First-principles data

We ran r2SCAN on Zr substituting for Nb in TaNb2W4Mo (Pmmm) (1 in 8) and found that its density of states within about 0.4 eV of the Fermi level is 0.560 states/eV per atom. When Tl3ClBr2 (C2/m) is calculated with r2SCAN, the lattice constant a is 8.092 Å, the lattice constant b is 13.99 Å and the lattice constant c is 4.669 Å. When a (100) film of CoZnSn (≈10-Å-thick layer with the outermost Co substituted by Fe, indices in the ordered crystal's lattice basis) is calculated with LDA, the net moment is 0.31 μB per atom. When Ga_Al in CsCl-type PdAl (1 of 16 replaced) is calculated with r2SCAN, the lattice constant a is 3.053 Å, the mean distance from the doped site to its 8 nearest neighbours is 2.656 Å and the change in volume per atom is 0.106 %. We ran PBEsol on rhombohedral CdZn₄Se₄Te (R3m, No. 160) and found that its elastic constant C44 is 19.33 GPa, its Poisson's ratio (Hill average) is 0.324, its longitudinal speed of sound in a polycrystal is 3.978 km/s, its transverse speed of sound in a polycrystal is 2.030 km/s and its elastic Debye temperature is 233.2 K. When orthorhombic Sc₄CSe₃ (Cmmm, No. 65) is calculated with r2SCAN, the lattice constant a is 7.582 Å, the lattice constant b is 10.62 Å and the lattice constant c is 3.667 Å. When Re_Bi in rhombohedral GeBi₂Te₄ (R3̄m, No. 166) (1 of 8 replaced) is calculated with rVV10 (remark: doubtful), the substitution energy is 2.75 eV. When Pd_Cu in orthorhombic AgCu₂PS₄ (Pmn2₁, No. 31) (12.5% Pd doping) is calculated with r2SCAN (remark: doubtful: the cells may differ in a second way, such as a distortion that only some of them made, so their differences needn't come from the stated change), the calculated gap between filled and empty levels is 0.000 eV. We ran PBEsol on Cu2GeSSe2 (Cmc21) (remark: doubtful: the gap is so narrow that the bands may be crossed or inverted) and found that its calculated band gap is 0.11 eV. We ran BLYP on Al_Co (next to 6 Co, 3 Cu and 3 Ni) in rhombohedral Co₄NiCu (R3, No. 146) (1 of 16 replaced) (remark: doubtful) and found that its net spin moment of the cell is 25.32 μB. We ran PBEsol on neutral Mg_Rh in rhombohedral SrMg₂Rh (R3m, No. 160) (32-site supercell) and found that its density of states within about 0.4 eV of the Fermi level is 0.559 states/eV per atom. We ran PET-OMat-S (machine-learned potential) on the (001) surface of Rb2TlBr3 (Immm) (7.2 Å film) and found that its surface energy is 0.17 J/m².